First-principles data

According to r²SCAN+rVV10, a single Mo adatom on Cu(111) with Al in a quarter of its top layer (remark: the added element's arrangement is assumed) has a distance to the nearest Cu atom (at the easiest hop's saddle) of 2.46 Å, a height above the clean surface's outermost atom (at the easiest hop's saddle) of 1.97 Å, a Bader charge (at the easiest hop's saddle) of 0.16 e and a magnitude of its Hirshfeld spin moment (at the easiest hop's saddle) of 4.07 μB.